zinc-blende GaSb (F-43m) | GGA-PBEsol (remark: doubtful) | density: 5.573 g/cm³; vs lab value: density = 5.61 g/cm³ (cubic)
TiTaSe4 (P-3m1) | rev-vdW-DF2 | density: 6.971 g/cm³ | mean nearest-neighbour distance: 2.580 Å | unit-cell edge length a: 3.495 Å | c-axis lattice parameter: 12.27 Å | avg. NN distance at the Se site (3 neighbors): 2.580 Å